{"formula": "amorphous SiO2 of low density", "case": "one CH4 molecule, at one cell's lowest site, centred 3.5 Å from the nearest atom of the undisturbed glass, closest contact H to O 2.76 Å, at rest", "xc": "r2SCAN+rVV10", "remark": "the glass is a bond-switching model", "7th highest harmonic vibrational wavenumber of the guest in the rigid glass [cm⁻¹]": 1310, "8th highest harmonic vibrational wavenumber of the guest in the rigid glass [cm⁻¹]": 1310, "9th highest harmonic vibrational wavenumber of the guest in the rigid glass [cm⁻¹]": 1310, "10th highest harmonic vibrational wavenumber of the guest in the rigid glass [cm⁻¹]": 150, "11th highest harmonic vibrational wavenumber of the guest in the rigid glass [cm⁻¹]": 130}
{"formula": "FSG dielectric (SiOF) with [F] = 7 at.% (Si36F8O68)", "case": "one H2O molecule, at one cell's lowest site, centred 2.63 Å from the nearest atom of the undisturbed glass, closest contact H to O 2.01 Å, at rest", "xc": "r2SCAN+rVV10", "remark": "the glass is a bond-switching model", "7th highest harmonic vibrational wavenumber of the guest in the rigid glass [cm⁻¹]": 190, "8th highest harmonic vibrational wavenumber of the guest in the rigid glass [cm⁻¹]": 160, "9th highest harmonic vibrational wavenumber of the guest in the rigid glass [cm⁻¹]": 120}
{"formula": "methyl-terminated OSG (SiCOH) with Me/Si ≈ 0.67 (Si27C18O45H54 cell)", "case": "one H2O molecule, at one cell's bottleneck, centred 2 Å from the nearest atom of the undisturbed glass, closest contact H to H 2.08 Å, at the transition state", "xc": "r2SCAN+rVV10", "remark": "the glass is a bond-switching model; a lower path may be missing", "highest harmonic eigenfrequency of the guest with the glass immobilised [cm⁻¹]": 3840, "2nd highest guest harmonic frequency in the frozen-host approximation [cm⁻¹]": 3740, "guest harm. vib. freq. (3rd highest, glass fixed) [cm⁻¹]": 1600, "4th highest harmonic vibrational wavenumber of the guest in the rigid glass [cm⁻¹]": 320, "5th highest harmonic vibrational wavenumber of the guest in the rigid glass [cm⁻¹]": 300, "6th highest harmonic vibrational wavenumber of the guest in the rigid glass [cm⁻¹]": 200}
{"formula": "amorphous carbon hydrogenated to 36 at.% H (model composition C96H54)", "case": "one triplet O2 molecule, at one cell's bottleneck, in a ring of 17 C atoms, centred 1.63 Å from the nearest atom of the undisturbed glass, closest contact O to H 1.96 Å, at the transition state", "xc": "r2SCAN+rVV10", "remark": "the glass is a bond-switching model; the search can miss sites where the gas takes an electron or reacts; a lower path may be missing", "highest harmonic eigenfrequency of the guest with the glass immobilised [cm⁻¹]": 1380, "2nd highest guest harmonic frequency in the frozen-host approximation [cm⁻¹]": 330, "guest harm. vib. freq. (3rd highest, glass fixed) [cm⁻¹]": 270, "4th highest harmonic vibrational wavenumber of the guest in the rigid glass [cm⁻¹]": 220, "5th highest harmonic vibrational wavenumber of the guest in the rigid glass [cm⁻¹]": 200}
{"formula": "Si40O40N18C10H14 model of amorphous SiOCN with 11 at.% hydrogen", "case": "one HCl molecule, at one cell's lowest site, centred 2.7 Å from the nearest atom of the undisturbed glass, closest contact H to O 1.74 Å, at rest", "xc": "r2SCAN+rVV10", "remark": "the glass is a bond-switching model; for the intact gas, which may also react with the glass", "highest harmonic eigenfrequency of the guest with the glass immobilised [cm⁻¹]": 2410, "2nd highest guest harmonic frequency in the frozen-host approximation [cm⁻¹]": 610, "guest harm. vib. freq. (3rd highest, glass fixed) [cm⁻¹]": 530, "4th highest harmonic vibrational wavenumber of the guest in the rigid glass [cm⁻¹]": 110, "5th highest harmonic vibrational wavenumber of the guest in the rigid glass [cm⁻¹]": 60, "6th highest harmonic vibrational wavenumber of the guest in the rigid glass [cm⁻¹]": 40}
{"formula": "a-SiN:H with 20 at.% H (Si44N62H26 model)", "case": "one H2O molecule, at one cell's lowest site, centred 2.04 Å from the nearest atom of the undisturbed glass, closest contact O to H 1.95 Å, at rest", "xc": "r2SCAN+rVV10", "remark": "the glass is a bond-switching model; for the intact gas, which may also react with the glass", "highest harmonic eigenfrequency of the guest with the glass immobilised [cm⁻¹]": 3790, "2nd highest guest harmonic frequency in the frozen-host approximation [cm⁻¹]": 3530, "guest harm. vib. freq. (3rd highest, glass fixed) [cm⁻¹]": 1610, "4th highest harmonic vibrational wavenumber of the guest in the rigid glass [cm⁻¹]": 600, "5th highest harmonic vibrational wavenumber of the guest in the rigid glass [cm⁻¹]": 410, "6th highest harmonic vibrational wavenumber of the guest in the rigid glass [cm⁻¹]": 320}
{"formula": "non-crystalline SiO2 with 1 mol of OH per 6 mol of Si (simulation cell Si36O75H6)", "case": "one Kr atom, at one cell's bottleneck, centred 0.87 Å from the nearest atom of the undisturbed glass, closest contact Kr to H 2.74 Å, at the transition state", "xc": "r2SCAN+rVV10", "remark": "the glass is a bond-switching model", "highest harmonic eigenfrequency of the guest with the glass immobilised [cm⁻¹]": 140, "2nd highest guest harmonic frequency in the frozen-host approximation [cm⁻¹]": 60}
{"formula": "B/P co-doped amorphous silica (3 B and 2 P per 14 Si, Si28B6P4O75 supercell)", "case": "one NH3 molecule, at one cell's bottleneck, in a ring of 8 Si, 3 B, 1 P and 12 O atoms, centred 2.08 Å from the nearest atom of the undisturbed glass, closest contact H to O 1.91 Å, at the transition state", "xc": "r2SCAN+rVV10", "remark": "the glass is a bond-switching model; a lower path may be missing", "highest harmonic eigenfrequency of the guest with the glass immobilised [cm⁻¹]": 3550, "2nd highest guest harmonic frequency in the frozen-host approximation [cm⁻¹]": 3480, "guest harm. vib. freq. (3rd highest, glass fixed) [cm⁻¹]": 3410, "4th highest harmonic vibrational wavenumber of the guest in the rigid glass [cm⁻¹]": 1660, "5th highest harmonic vibrational wavenumber of the guest in the rigid glass [cm⁻¹]": 1640, "6th highest harmonic vibrational wavenumber of the guest in the rigid glass [cm⁻¹]": 1290}
{"formula": "amorphous Si4O5N2", "case": "one H2 molecule, at one cell's bottleneck, in a ring of 7 Si, 3 N and 4 O atoms, centred 2.16 Å from the nearest atom of the undisturbed glass, closest contact H to O 2.17 Å, at the transition state", "xc": "r2SCAN+rVV10", "remark": "a learned potential made the glass; the top is approximate, as no saddle converged", "highest harmonic eigenfrequency of the guest with the glass immobilised [cm⁻¹]": 4490, "2nd highest guest harmonic frequency in the frozen-host approximation [cm⁻¹]": 870, "guest harm. vib. freq. (3rd highest, glass fixed) [cm⁻¹]": 640, "4th highest harmonic vibrational wavenumber of the guest in the rigid glass [cm⁻¹]": 550, "5th highest harmonic vibrational wavenumber of the guest in the rigid glass [cm⁻¹]": 310}
{"formula": "Si22C22O33H66 supercell representing low-k OSG (SiCOH) with one terminal methyl per Si", "case": "one HF molecule, at one cell's lowest site, centred 2.32 Å from the nearest atom of the undisturbed glass, closest contacts H to O 1.62 Å and F to H 2.47 Å, at rest", "xc": "r2SCAN+rVV10", "remark": "the glass is a bond-switching model", "highest harmonic eigenfrequency of the guest with the glass immobilised [cm⁻¹]": 3360, "2nd highest guest harmonic frequency in the frozen-host approximation [cm⁻¹]": 860, "guest harm. vib. freq. (3rd highest, glass fixed) [cm⁻¹]": 730, "4th highest harmonic vibrational wavenumber of the guest in the rigid glass [cm⁻¹]": 190, "5th highest harmonic vibrational wavenumber of the guest in the rigid glass [cm⁻¹]": 90, "6th highest harmonic vibrational wavenumber of the guest in the rigid glass [cm⁻¹]": 70}
{"formula": "Si42C10O64 model of amorphous silicon oxycarbide containing 9 at.% carbon and no hydrogen", "case": "one CH4 molecule, at one cell's bottleneck, in a ring of 7 Si and 7 O atoms, centred 2.31 Å from the nearest atom of the undisturbed glass, closest contact H to O 2.12 Å, at the transition state", "xc": "r2SCAN+rVV10", "remark": "the glass is a bond-switching model", "13th highest harmonic vibrational wavenumber of the guest in the rigid glass [cm⁻¹]": 340, "14th highest harmonic vibrational wavenumber of the guest in the rigid glass [cm⁻¹]": 270}
{"formula": "hydrogenated amorphous silicon carbonitride (SiCN:H) with 21% H (modelled as Si46N32C26H28)", "case": "one HF molecule, at one cell's bottleneck, in a ring of 10 Si, 4 C and 6 N atoms, centred 2.23 Å from the nearest atom of the undisturbed glass, closest contact H to H 2.03 Å, at the transition state", "xc": "r2SCAN+rVV10", "remark": "the glass is a bond-switching model; for the intact gas, which may also react with the glass", "highest harmonic eigenfrequency of the guest with the glass immobilised [cm⁻¹]": 3810, "2nd highest guest harmonic frequency in the frozen-host approximation [cm⁻¹]": 450, "guest harm. vib. freq. (3rd highest, glass fixed) [cm⁻¹]": 280, "4th highest harmonic vibrational wavenumber of the guest in the rigid glass [cm⁻¹]": 150, "5th highest harmonic vibrational wavenumber of the guest in the rigid glass [cm⁻¹]": 60}